Calculated properties

formula, space group, system, method, remark, result
N5Nb2ScZn, Cm, -, r2SCAN, -, volumetric mass density 5.57 g/cc; decomposition energy (negative if stable) 120 meV/atom; cohesive energy (E_coh) 5.78 eV per atom
ErZrSbO5, P4mm, -, r2SCAN+rVV10, 4f moments left out, net spin moment 0.00 Bohr magnetons per atom
GeRh2Sn6, P-3m1, -, r2SCAN, -, cell volume per atom 24.5 Å3/atom
AsIrSe4, P2/m, without spin polarization, r2SCAN+rVV10, -, volumetric mass density 7.33 g/cc; cohesive energy (E_coh) 3.85 eV per atom; N(E_F) 0.089 per eV per atom
Ag2CuSeO4, Fmmm, -, r2SCAN+rVV10, -, volumetric mass density 6.56 g/cc; decomposition energy (negative if stable) 292 meV/atom; cohesive energy (E_coh) 3.42 eV per atom; N(E_F) 0.36 per eV per atom
Ge2Te, P-3m1, -, r2SCAN+rVV10, -, E_form 0.04 eV per atom
ScTe2V, P-3m1, -, r2SCAN+rVV10, -, E_form -0.98 eV per atom
Al2FeTa, P4/nmm, -, r2SCAN, -, E_form -0.16 eV per atom